- elementary step SiH₄(ad) → SiH₃(ad) + H(ad) on acac-modified Ir(111) (ligand density 1.9 nm⁻²), 1.61 nm² cell, acac: acetylacetonate: r²SCAN+rVV10//rev-vdW-DF2 (remark: the same calculation in rev-vdW-DF2 missed its lab check on clean surfaces' barriers; an adsorbed state may be short-lived; it may split as it lands; the path may rise further; only an estimate, as no saddle converged) reaction barrier measured from the adsorbed reactant 0.20 eV